Calculated properties

With DFT-PBEsol, we obtain for the band of the O-H stretch of hydrogen-bonded OH bonded to three Al (3 modes per cell) at the reacting site before the step O-H* + SiMe3(NMe2) → O-SiMe3* + HNMe2 on hydroxyl-covered α-Al2O3(1-102) with terminal OH at 4.1/nm² and bridge-bonded OH at 4.1/nm² (1.2 nm² per periodic cell) a mean length of the stretching bonds of 1.053 Å.
With r2SCAN+rVV10, we obtain for a 3-layer stack of α-In2Se3-type In2S3 (fourfold side down) in AbBcA BcCaB CaAbC stacking (stacking sequence read from the bottom up, capital letters denote anions) (remark: not checked against measurements; rough, as the gap is nearly or fully closed) an interlayer binding energy (per interface) of 16.71 meV/Å², an electrostatic potential step (vacuum above minus below) of -3476.4 mV and an out-of-plane 2D polarization (positive upward) of -30.781 pC/m.
Calculations on Sb in place of one Ru atom 4.2 Å below the Al/Ru-terminated RuAl(110) surface with rev-vdW-DF2 (remark: this method missed its lab check on pure metals) yield a substitution energy (Sb taken from gaseous SbH3 minus 3/2 H2, Ru returned to solid Ru) of 0.28 eV.
Calculations on an ordered monolayer of the phosphonic acid C4H11O3P (R-PO(OH)2 → RPO3H* + H*, R = butyl, H* on a surface anion) on clean β-Ga2O3 (010) surface (4.37 molecules/nm², 3 per cell) with rev-vdW-DF2 (remark: this kind of calculation missed its lab check; such changes were mostly too negative; protons moved, so the layer isn't quite the equation's product) yield a change in work function on coating (the step in the vacuum level, with no band bending) of -1.21 eV.
With DFT-PBEsol, we obtain for Pca2₁ Hf0.5Zr0.5O2 with 12.5% Ga on cation sites, compensated by vacancies on 3.12% of O sites ((001) thin film, in-plane biaxial strain 0%, one Hf14Zr14Ga4O62 quasirandom supercell, homogeneous ferroelectric switching along the Pbcm path in which O²⁻ penetrates the cation planes) (remark: not checked against measurements; includes an atom's hop to another site) a switching barrier of 143.9 meV per formula unit, an energy of the reversed state relative to the start, with the dopants left in place of 16.7 meV per formula unit and a spontaneous polarization (half the charge switched along c) of 75.6 μC/cm².
Calculations on interstitial H near the interface of HfO2/SiO2 on Si(110) (0.1 Å into the Si from interface 1, the upper (110) face of Si against SiO2, bonded to 1 O at charge +1, bonded to 1 Si at charge -1) with DFT-HSE06 (remark: one site in one model; one charge is only metastable; its rebonding leaves an atom further out short of a bond; its depth differs with its charge; this method missed its lab check) yield a transition level above valence band of Si (+1/0) of 1.14 eV, a transition level below conduction band of Si (+1/0) of -0.02 eV, a transition level above valence band of amorphous SiO2 (+1/0) of 4.68 eV, a transition level below conduction band of amorphous SiO2 (+1/0) of 2.79 eV, a transition level above valence band of amorphous HfO2 (+1/0) of 4.00 eV and a transition level below conduction band of amorphous HfO2 (+1/0) of 1.56 eV.
With rev-vdW-DF2, we obtain for CH3N(CH3)CH2CH2NCH3 on Al-terminated NiAl(100) a shortest bond from adsorbate N to surface Al of 2.07 Å, a longest C-N bond length within the adsorbate of 1.50 Å and a C-C bond length within the adsorbate of 1.53 Å.
With r2SCAN+rVV10, we obtain for substitutional tantalum at the Hf site in the 180° polarization domain wall lying on (100) in Pca2_1 HfO2 (tetragonal pattern reversed, polar layers in register, charge +1, defect at (0, 0, 0) in the non-polar parent cell, one defect per 51 Å² of wall, wall moving with O crossing the cation plane) (remark: not checked against measurements; a well on the path isn't counted; uncorrected for its images' field, which can attract the wall) a barrier for the wall to step through the defect (easier direction) of 0.156 eV, a barrier for the wall to step through the defect (harder direction) of 0.229 eV, a highest overall climb for the wall to pass the defect (easier direction) of 0.170 eV and a highest overall climb for the wall to pass the defect (harder direction) of 0.229 eV.
Calculations on SiH adsorbed on Si-terminated Mo3Si(110) precovered with 17.7 F per nm² (1.35 nm² cell) with RPBE//rev-vdW-DF2 (remark: the same calculation in rev-vdW-DF2 missed its lab check on clean surfaces; the surface itself rearranges; the layer rearranges into a higher form than its reference, and a lower one may exist; an adsorbed state may be short-lived) yield a formation energy (against SiH4(g) and H2(g)) of 1.94 eV and a change in adsorption energy from the clean surface (positive if weaker) of 2.32 eV.
With DFT-r2SCAN, we obtain for Pca2₁ Hf0.75Zr0.25O2 with 12.5% Ga on cation sites, compensated by vacancies on 3.12% of O sites (cell and ions relaxed to zero stress, single Hf21Zr7Ga4O62 SQS cell, single-domain state, 1 along the long axis, 3 along P measured from the fluorite phase) (remark: not checked against measurements; the polar phase is strongly distorted) an elastic constant C11 of 297 GPa, an elastic constant C22 of 366 GPa, an elastic constant C33 of 368 GPa, an elastic constant C23 of 125 GPa, an elastic constant C13 of 84 GPa and an elastic constant C12 of 114 GPa.
Calculations on an ordered monolayer of the carboxylic acid C5H10O2 (R-COOH → RCOO* + ½ H2, R = butyl) on clean Nb(110) (5.21 molecules/nm², 2 per cell) with BEEF-vdW on rev-vdW-DF2 geometries (remark: not checked against measurements; a carboxylate has bent over, and binds through its carbon too) yield a reaction energy per molecule (from the uncoated surface and the gas, negative if favourable) of -2.67 eV.
Calculations on a pair made of a Ti-for-Zr substitution and an O self-interstitial (Ti_Zr–O_i) in monoclinic zirconia (most stable configuration of each charge state) with DFT-HSE06 (remark: not checked against measurements) yield a relaxation volume (charge 0) of 1.3 Å³, a slope of the formation energy with tensile biaxial strain in the (001) plane (charge 0) of 120 meV/% and a slope of the formation energy with tensile strain under uniaxial stress along [100] (charge 0) of -14 meV/%.
With DFT-HSE06, we obtain for substitutional In on an Hf site near the amorphous HfO2/amorphous In3GaZn2O8 interface (a-HfO2 side, 2.1 Å from interface 1, site with 8 O nearest neighbors) (remark: one site in one model; this method missed its lab check) an isotropic O-17 hyperfine coupling of the atom with the most spin (charge state 0) of -49.9 MHz.
Calculations on the band of the bend of OH bonded to Hf and Si (one mode per cell) at the reacting site before the step O-HfCl3* + H2Se → O-HfCl2(SeH)* + HCl (earlier: HfCl4 binds at O-H and loses Cl as HCl) on alpha-cristobalite SiO2 (101) surface carrying 4.9 × 10¹⁴ single silanols/cm² (1.6 nm² per periodic cell) with r2SCAN+rVV10 (remark: not checked against measurements) yield an infrared intensity (per cell, field normal to the surface) of 110 km/mol.
Calculations on an orthorhombic (Pca2_1) Hf0.5Zr0.5O2(001) ferroelectric capacitor with O-terminated RuO2(100) electrodes at zero bias (8 cation planes thick, ordered alloy, rutile RuO2 strained to fit the film, abrupt single-domain model, polarization counted from cubic fluorite, with 1/2 O added and 1/2 H added for each outermost cation at its top interface, polarized away from the top interface, planes counted from the interface that the polarization points away from) with r2SCAN+rVV10 (remark: not checked against measurements; the film became distorted at an interface) yield an out-of-plane polar cation-anion offset in cation plane 7 of 0.18 Å.
Calculations on an O atom (bonded to 2 Ga and 1 Zn; 3.54 Å from the defect) at interstitial H (charge -1; as H on metal; nearest metals Ga at 1.6 Å, Ga at 3.3 Å, Ga at 3.4 Å, Ga at 3.5 Å and Ga at 3.5 Å) in amorphous Ga-Zn oxide (Ga:Zn = 2:1) with LAK on r2SCAN geometries (remark: such values missed their lab check; a learned potential made the glass; usually not the lowest form at this charge) yield a quadrupole coupling C_Q of ¹⁷O of 4.45 MHz.
With CCSD(T)//ωB97X-D3(BJ), we obtain for the reaction NbCl5(OH2)(g) + e⁻ → NbCl4(OH2)⁺(g) + Cl⁻(g) + e⁻ (remark: not checked against measurements) a thermochemical threshold energy at 0 K of 6.80 eV.
Calculations on a Ge atom (bonded to 4 Ge at 2.43 to 2.48 Å; 3.3 Å from the defect's centre; 5.0 Å into the Ge from the interface) at interstitial H (charge +1; 7.3 Å into the Ge from the interface) in a stack of GeO2 on (001)-oriented Ge with r2SCAN ΔSCF on HSE06 geometries (remark: atoms' shifts narrowly missed their lab check; one small model of the interface) yield a core-level Ge 2p binding-energy shift (relative to the same atom without the defect) of 0.33 eV.
Calculations on one palladium atom adsorbed on a 1T-phase HfS2 monolayer with HSE06//r2SCAN+rVV10 (remark: the same calculation in r2SCAN+rVV10 missed its lab check on barriers) yield a hopping diffusion barrier in the easiest direction of 0.591 eV.
With harmonic transition-state theory on optB88-vdW//rev-vdW-DF2, we obtain for the reaction Ir(C2H4)2(acac)* → Ir(C2H4)(acac)* + C2H4* on Ir(111) precovered with 5.0 C2H5 per nm² (1.61 nm² cell, acac: acetylacetonate) (remark: the same calculation in rev-vdW-DF2 missed its lab check on clean surfaces' barriers; any barrier to entering the layer is left out; DFT didn't follow the whole path; may be too fast, as any rise to the separated fragments isn't counted) a log10 of the reaction probability per collision from the gas (300 °C, if the layer doesn't block it) of -12.9.
With r2SCAN-D4/SMD//B3LYP-D4, we obtain for the aqueous cleavage of the Si-Ge bond of Si(OH)-Ge at a corner of a ten-atom cage cut from silicon and capped with H, as on a (111) face, with Si elsewhere (a cluster model of SiGe) by HF2⁻ (3 extra explicit H2O, [etchant] = 1 M, associative alternative to the lowest pathway found) (remark: this method missed its lab check; ωB97M-V's barriers for Ge and SiGe are far above those from measured etch rates) a Gibbs energy barrier at 25 °C (largest rise from the reactants or any minimum reached first) of 51.0 kJ/mol.
Calculations on a Co-for-Si substitution (CoSi) in 3C-silicon carbide in F-43m, No. 216 (3C polytype, charge 0, spin 1/2, about Cs symmetry, nucleus: Si with 4 C at 1.87 to 1.89 Å, 3.13 Å from the atom with the most spin, mean of 2 alike) with DD-PBE0 on HSE06 geometries (remark: the isotropic part lacks core polarization) yield an isotropic ²⁹Si hyperfine coupling a of -21.1 MHz and an axial ²⁹Si hyperfine coupling b (A∥ = a + 2b) of -1.67 MHz.
Calculations on a pair made of an O-for-N substitution and an O-for-N substitution (ON–ON) in h-boron nitride in P63/mmc, No. 194 (at the measured lattice, charge +1, spin 1/2, about Cs symmetry, nucleus: N with 3 B at 1.44 to 1.46 Å, 1.46 Å from the atom with the most spin) with PBEsol on HSE06 geometries yield an isotropic ¹⁴N hyperfine coupling a of 9.36 MHz, an axial ¹⁴N hyperfine coupling b (A∥ = a + 2b) of 1.70 MHz, a quadrupole coupling eQVzz/h of ¹⁴N of -0.62 MHz and a net spin on the atom (in its Voronoi cell) of 0.034 electrons.
With r2SCAN molecular dynamics, we obtain for the recoil ejection of HfS from the surface of reconstructed m-HfO2(001) (initially bare) with 8.5 O→S substitutions per nm² (Hf at z_top − 1.38 Å (z_top = highest atom), HfS kicked as one unit along the outward normal with its shared ligands, bonded to the surface via 2 Hf-O, 3 Hf-S and 1 S-Hf, A = 1.06 nm², T = 0 K, 15.58 eV recoil, single trajectory, fragment = kicked atoms + ligands that went with them − any that came off) a greatest force pulling the departing fragment back of 5.34 eV/Å and a rise of the departing fragment at the greatest force of 0.64 Å.